Computed values

amorphous SiO2 film surface with an areal OH density of 4.1/nm², reaction O-H* + AlMe2(OiPr) → O-AlMe(OiPr)* + CH4 (AlMe2(OiPr) = isopropoxodimethylaluminium) at a full inhibitor layer of (dimethylamino)trimethylsilane (bound by SiMe3(NMe2) + H* → SiC3H9* + C2H7N; 2.8 per nm²), 1.45 nm² periodic slab model
functional: r²SCAN+rVV10
remark: one patch of a glass that a learned potential made; the slab has a lower form
transition-state Bader charge of the reacting O atom: -1.56 e
transition-state Bader charge of the reacting H atom: 0.54 e
transition-state Bader charge of the reacting Al atom: 2.50 e
transition-state Bader charge of the reacting C atom: -0.64 e

amorphous HfO2 film surface with an areal OH density of 6.7/nm², reaction O-[C3H7Cl2Si]* + Hf(NMe2)4 → O-Hf(NMe2)3* + [C3H7Cl2Si]NMe2* (Hf(NMe2)4 = tetrakis(dimethylamido)hafnium) at a full inhibitor layer of trichloro(propyl)silane (bound by Si(nPr)Cl3 + H* → SiC3H7Cl2* + HCl; 2.5 per nm²), 1.19 nm² periodic slab model
functional: r²SCAN+rVV10
remark: one patch of a glass that a learned potential made
transition-state Bader charge of the reacting O atom: -1.34 e
transition-state Bader charge of the reacting Si atom: 2.91 e
transition-state Bader charge of the reacting Hf atom: 2.49 e
transition-state Bader charge of the reacting N atom: -1.48 e